{"compound": "HZO (HfZrO4)", "space_group": "Pc", "system": "defect pair of W substituting for Hf and an O vacancy, polar orthorhombic phase, Hf and Zr in alternate (001) planes, charge +1, spin 1/2, on the O site with 2 Hf and 2 Zr at a mean 2.19 Å, about C1 symmetry, nucleus: Zr with 7 O at 2.02 to 2.27 Å, 3.44 Å from the atom with the most spin", "method": "HSE06", "remark": "hardly checked against measurements for such a metal; the isotropic part is numerically unsure by about 3 MHz; the isotropic part lacks core polarization", "A(⁹¹Zr) principal value (smallest in magnitude) [MHz]": -5.33, "intermediate-magnitude principal value of the ⁹¹Zr hyperfine tensor [MHz]": -5.99, "A(⁹¹Zr) principal value (largest in magnitude) [MHz]": -7.10}